DFT results

As₂MnNiZr₄ [No. 6]
functional: r²SCAN
mean net atomic charge of Zr from Bader analysis: 1.38 e
mean net atomic charge of Mn from Bader analysis: -0.95 e
mean net atomic charge of Ni from Bader analysis: -1.38 e
mean net atomic charge of As from Bader analysis: -1.60 e